At the LC-ωPBE-D3(BJ)/SMD//B3LYP-D4 level, F⁻-induced Si-O bond rupture with NH4⁺ present in the Si(OSiH3)2F-OSiH3 cluster model of SiO2 in aqueous media (3 additional explicit water molecules, 1 M preassociated etchant, associative pathway) (remark: this method missed its lab check; the change with temperature is unreliable) shows a per-bond log10 TST rate (rate in s⁻¹) for 1 M preassociated etchant at T = 80 °C of 0.3. According to r2SCAN-D4/SMD//B3LYP-D4, the aqueous cleavage of the Si-O bond of Si(OSi(OH)3)(OH)2-OSi(OH)3 (a cluster model of SiO2) by OH⁻ (3 additional explicit H₂O, etchant at 1 mol L⁻¹, associative reaction path) (remark: this method missed its lab check; the change with temperature is unreliable) has a log10 of the reaction rate per bond in 1/s from the Eyring equation at 80 °C with 1 M etchant of 4.2. At the ωB97M-V/C-PCM//B3LYP-D4 level, the aqueous cleavage of the B-O bond of [B(OH)2F-OSiH3]⁻ (a cluster model of borosilicate glass) by acid hydrolysis with H3O⁺ (3 additional explicit water molecules, 1 M etchant, dissociative pathway) (remark: this method missed its lab check; the change with temperature is unreliable) shows a log10 of the reaction rate per bond in 1/s from the Eyring equation at 80 °C with 1 M etchant of 8.4 and a log10 of the reaction rate per bond in 1/s from the Eyring equation at 160 °C with 1 M etchant of 9.3. According to PBE0-D3(BJ)/SMD//B3LYP-D4, Si–Si bond scission by HF2⁻ in water for the silicon model cluster Si(OH)3–SiH3 (no further explicit waters, etchant at 1 mol/L, associative path) (remark: this method missed its lab check; the change with temperature is unreliable; B3LYP-D4 and ωB97M-V disagree, so the saddle may be misplaced; with so few waters the separated reactants lie too high, so the etchant seems too reactive) has a log10 of the reaction rate per bond in 1/s from the Eyring equation at 80 °C with 1 M etchant of 5.4. According to LC-ωPBE-D3(BJ)/SMD//B3LYP-D4, the aqueous oxidation of the Ge-Ge bond of Ge(GeH3)(OH)2-GeH3 (a cluster model of germanium) by ClO⁻ (3 further explicit waters, etchant at 1 mol/L, multistep oxidation) (remark: this method missed its lab check; the change with temperature is unreliable; ωB97M-V's barriers for Ge and SiGe are far above those from measured etch rates) has a log10 of the reaction rate per bond in 1/s from the Eyring equation at 80 °C with 1 M etchant of -5.7. At the r2SCAN-D4/SMD//B3LYP-D4 level, the aqueous cleavage of the Ti-N bond of Ti(OH)3-NHTi(OH)3 (a cluster model of the oxidised surface of a nitride of Ti) by two HF (reactants plus 3 explicit H2O, preformed etchant complex conc. 1 M, incoming group attaches to the metal first) (remark: this method missed its lab check; the change with temperature is unreliable; rough, as its top isn't a saddle; the metal has fewer neighbors than in many solids, so may react far more easily than its film; the metal may hold too few waters; ωB97M-V's barriers on metals are below measured ones; forms with a further bridge, which can be much lower, were left out) shows a per-bond log10 TST rate (rate in s⁻¹) for 1 M preassociated etchant at T = 80 °C of 7.3. At the PBE0-D3(BJ)/SMD//B3LYP-D4 level, Si–Si bond scission in Si(SiH3)2(OH)-SiH3 (Si cluster model) by aqueous HF in the presence of HCl (3 additional explicit water molecules, 1 M preassociated etchant, associative pathway) (remark: this method missed its lab check; the change with temperature is unreliable) shows a per-bond log10 TST rate (rate in s⁻¹) for 1 M preassociated etchant at T = 80 °C of -6.7. According to r2SCAN-D4/SMD//B3LYP-D4, the aqueous cleavage of the Y-O bond of YF2(H2O)-OY(OH)2(H2O) (a cluster model of Y2O3) by HF with H3O⁺ (3 further explicit waters, etchant at 1 mol/L, its parts already together, a path on which the metal first binds the new group) (remark: this method missed its lab check; the change with temperature is unreliable; the metal has fewer neighbors than in many solids, so may react far more easily than its film; the metal may hold too few waters; ωB97M-V's barriers on metals are below measured ones; forms with a further bridge, which can be much lower, were left out) has a per-bond log10 TST rate (rate in s⁻¹) for 1 M preassociated etchant at T = 80 °C of 7.5. According to r2SCAN-D4/SMD//B3LYP-D4, the aqueous GeF3-SiH3 + F⁻ reaction (Ge–Si cleavage, SiGe cluster model) (3 additional explicit H₂O, etchant at 1 mol L⁻¹, associative reaction path) (remark: this method missed its lab check; the change with temperature is unreliable; ωB97M-V's barriers for Ge and SiGe are far above those from measured etch rates) has a log10 of the reaction rate per bond in 1/s from the Eyring equation at 80 °C with 1 M etchant of -7.4. According to PBE0-D3(BJ)/SMD//B3LYP-D4, the aqueous cleavage of the As-O bond of As(OH)2-OAs(OH)2 (a cluster model of the native oxide of a III-V compound of As) by H3PO4 (adduct-free direct pathway, 1 M etchant, 3 added explicit waters) (remark: this method missed its lab check; the change with temperature is unreliable) has a log10 of the reaction rate per bond in 1/s from the Eyring equation at 80 °C with 1 M etchant of 2.6 and a log10 of the reaction rate per bond in 1/s from the Eyring equation at 160 °C with 1 M etchant of 3.0. At the LC-ωPBE-D3(BJ)/SMD//B3LYP-D4 level, aqueous-phase Si–N bond breaking by H3PO4 in silicon nitride modeled by the Si(NH2)F2-N(SiH3)2 cluster (3 additional explicit H₂O, etchant at 1 mol L⁻¹, associative reaction path) (remark: this method missed its lab check; the change with temperature is unreliable; ωB97M-V's Si-N barriers are far below those from measured etch rates) shows a log10 of the reaction rate per bond in 1/s from the Eyring equation at 80 °C with 1 M etchant of 5.8 and a log10 of the reaction rate per bond in 1/s from the Eyring equation at 160 °C with 1 M etchant of 5.0. According to r2SCAN-D4/SMD//B3LYP-D4, aqueous-phase Si–N bond breaking by HF in silicon nitride modeled by the Si(OH)2F-NHSiH3 cluster (3 additional explicit H₂O, etchant at 1 mol L⁻¹, associative reaction path) (remark: this method missed its lab check; the change with temperature is unreliable; ωB97M-V's Si-N barriers are far below those from measured etch rates) has a log10 of the reaction rate per bond in 1/s from the Eyring equation at 80 °C with 1 M etchant of 6.4. According to LC-ωPBE-D3(BJ)/SMD//B3LYP-D4, the GeH2(GeH3)-GeH3 + ClO⁻ reaction (aqueous Ge-Ge oxidation, cluster model of Ge) (extra explicit H2O: 3, etchant: 1 mol/L, mechanism: one-step oxidation) (remark: this method missed its lab check; the change with temperature is unreliable; ωB97M-V's barriers for Ge and SiGe are far above those from measured etch rates) has a log10 of the reaction rate per bond in 1/s from the Eyring equation at 80 °C with 1 M etchant of -12.5. According to r2SCAN-D4/SMD//B3LYP-D4, the reaction in which peracetic acid oxidizes the Si–Sn bond of the SiGeSn model cluster SiH2(OH)–SnH3 in water (microsolvated by 3 additional H2O, c(etchant) = 1 mol/L, oxidation in multiple steps) (remark: this method missed its lab check; the change with temperature is unreliable) has a log10 of the reaction rate per bond in 1/s from the Eyring equation at 80 °C with 1 M etchant of 4.0. At the r2SCAN-D4/SMD//B3LYP-D4 level, low-k OSG Si-O scission by F⁻(aq) with NH4⁺(aq) (cluster model Si(OSiH3)2(CH3)-OSiH3) (3 additional explicit water molecules, 1 M preassociated etchant, associative pathway) (remark: this method missed its lab check; the change with temperature is unreliable) shows a per-bond log10 TST rate (rate in s⁻¹) for 1 M preassociated etchant at T = 80 °C of 0.4. At the LC-ωPBE-D3(BJ)/SMD//B3LYP-D4 level, the Si–O bond-breaking reaction of the SiO2 model cluster Si(OSiH3)F2-OSiH3 with HF and AcOH in water (3 additional explicit water molecules, 1 M preassociated etchant, associative pathway) (remark: this method missed its lab check; the change with temperature is unreliable) shows a per-bond log10 TST rate (rate in s⁻¹) for 1 M preassociated etchant at T = 80 °C of 5.1. According to r2SCAN-D4/SMD//B3LYP-D4, H2SO4-assisted hydrolysis of the Si–N bond in the silicon nitride cluster model Si(NH2)3-NH2 in aqueous solution (3 additional explicit water molecules, 1 M preassociated etchant, associative pathway) (remark: this method missed its lab check; the change with temperature is unreliable; ωB97M-V's Si-N barriers are far below those from measured etch rates) has a per-bond log10 TST rate (rate in s⁻¹) for 1 M preassociated etchant at T = 80 °C of 6.2 and a per-bond log10 TST rate (rate in s⁻¹) for 1 M preassociated etchant at T = 160 °C of 7.6. According to PBE0-D3(BJ)/SMD//B3LYP-D4, the reaction of HF with Si(GeH3)(OH)2–GeH3 (model compound for SiGe) that cleaves the Si–Ge linkage in aqueous solution (3 additional explicit H₂O, etchant at 1 mol L⁻¹, associative reaction path) (remark: this method missed its lab check; the change with temperature is unreliable; ωB97M-V's barriers for Ge and SiGe are far above those from measured etch rates) has a log10 of the reaction rate per bond in 1/s from the Eyring equation at 80 °C with 1 M etchant of 3.2. At the r2SCAN-D4/SMD//B3LYP-D4 level, the aqueous cleavage of the Si-O bond of Si(CH3)2F-OSiH3 (a cluster model of a low-k organosilicate) by HF with H3O⁺ (3 further explicit waters, etchant at 1 mol/L, its parts already together, direct path with no adduct) (remark: this method missed its lab check; the change with temperature is unreliable; a lower path may exist) shows a per-bond log10 TST rate (rate in s⁻¹) for 1 M preassociated etchant at T = 80 °C of -1.6. At the LC-ωPBE-D3(BJ)/SMD//B3LYP-D4 level, HF2⁻-induced splitting of the Zr–N bond in the oxidized zirconium nitride surface model Zr(OH)3-NHZr(OH)3 under aqueous conditions (3 additional explicit waters, etchant concentration 1 mol/L, via initial coordination of the entering group to the metal) (remark: this method missed its lab check; the change with temperature is unreliable; rough, as its top isn't a saddle; the metal has fewer neighbors than in many solids, so may react far more easily than its film; the metal may hold too few waters; ωB97M-V's barriers on metals are below measured ones; forms with a further bridge, which can be much lower, were left out) shows a log10 of the reaction rate per bond in 1/s from the Eyring equation at 80 °C with 1 M etchant of 2.6. According to ωB97M-V/C-PCM//B3LYP-D4, acetic acid-induced W–O scission in WO2(OH)-OWO2OH (a cluster mimicking WO3) in aqueous medium (3 additional explicit waters, etchant concentration 1 mol/L, via initial coordination of the entering group to the metal) (remark: this method missed its lab check; the change with temperature is unreliable; rough, as its top isn't a saddle; the metal has fewer neighbors than in many solids, so may react far more easily than its film; the metal may hold too few waters; ωB97M-V's barriers on metals are below measured ones; forms with a further bridge, which can be much lower, were left out) has a log10 of the reaction rate per bond in 1/s from the Eyring equation at 80 °C with 1 M etchant of 3.1. According to LC-ωPBE-D3(BJ)/SMD//B3LYP-D4, the aqueous Al(OH)2(H2O)-NHAl(OH)2(H2O) + Cl⁻ reaction (Al–N cleavage, AlN cluster model) (3 additional explicit waters, etchant concentration 1 mol/L, via initial coordination of the entering group to the metal) (remark: this method missed its lab check; the change with temperature is unreliable; the metal has fewer neighbors than in many solids, so may react far more easily than its film; the metal may hold too few waters; ωB97M-V's barriers on metals are below measured ones; forms with a further bridge, which can be much lower, were left out) has a log10 of the reaction rate per bond in 1/s from the Eyring equation at 80 °C with 1 M etchant of 2.8. According to ωB97M-V/C-PCM//B3LYP-D4, Si–Si bond scission by OH⁻ in water for the silicon model cluster SiH2F–SiH3 (3 additional explicit H₂O, etchant at 1 mol L⁻¹, associative reaction path) (remark: this method missed its lab check; the change with temperature is unreliable; rough, as its top isn't a saddle) has a log10 of the reaction rate per bond in 1/s from the Eyring equation at 80 °C with 1 M etchant of 5.8. At the r2SCAN-D4/SMD//B3LYP-D4 level, the aqueous cleavage of the Sn-O bond of Sn(OH)3-OSn(OH)2CH3 (a cluster model of a tin-oxo resist) by HF2⁻ (3 additional explicit waters, etchant concentration 1 mol/L, via initial coordination of the entering group to the metal) (remark: this method missed its lab check; the change with temperature is unreliable; another path, with a much lower barrier, may be taken instead; the metal has fewer neighbors than in many solids, so may react far more easily than its film; the metal may hold too few waters; ωB97M-V's barriers on metals are below measured ones; forms with a further bridge, which can be much lower, were left out) shows a log10 of the reaction rate per bond in 1/s from the Eyring equation at 80 °C with 1 M etchant of 7.0.